## Li2O (space group Fm-3m), -2% equibiaxial strain in (111)
r²SCAN results
lattice constant a: 4.526 Å
density: 2.142 g/cm³
mean distance to the nearest neighbour: 1.948 Å
shortest distance from O to its first shell of neighbours: 1.948 Å
longest distance from O to its first shell of neighbours: 1.996 Å
strain normal to the (111) plane: 1.481 %
measured: unstrained Li2O (Fm-3m): density = 2013 kg/m³ (298 K); unstrained Li2O (antifluorite, Fm-3m): a = 4.628 Å

## Co2Mo (space group Fd-3m)
r²SCAN+rVV10 results
remark: doubtful
longitudinal speed of sound in a polycrystal: 6.029 km/s
transverse speed of sound in a polycrystal: 3.086 km/s
elastic Debye temperature: 446.8 K

## BaGeCO (space group P3m1), constrained to the PbGeCO lattice
r²SCAN+rVV10 results
density of states within about 0.2 eV of the Fermi level: 1.007 states/eV per atom
mean Fermi velocity: 2.161 10⁵ m/s

## TaFeO2Se2 (space group P2/m)
LAK results
magnetic moment: 0.0 μB per atom